| Formula | Case | Functional | Remark | E_onset (O K-edge, σ = 0.25 Mb) [eV] | E_centroid (O K-edge XAS, 528–548 eV) [eV] | Position of the 1st of 2 absorption peaks at the O K edge [eV] | E_peak (O K-edge XAS, 2nd of 2 peaks) [eV] |
|---|---|---|---|---|---|---|---|
| InGaZnO4 with an amorphous structure | O atom (of a hydroxyl; neighbours Zn at 2.00 Å (which has 4 O), Zn at 2.15 Å (4 O), In at 2.18 Å (6 O); H at 0.979 Å; 0.98 Å from the defect) at interstitial H (charge +1; as a hydroxyl; nearest metals Zn at 2.5 Å, Zn at 2.5 Å, In at 2.6 Å, Zn at 2.7 Å and Ga at 3.1 Å), 1 eV broadening, energy scale calibrated to ZnO's measured peak | r²SCAN with half a core hole | such values missed their lab check; a learned potential made the glass; includes a lasting rearrangement of the glass | 533.80 | 540.15 | 535.0 | 539.1 |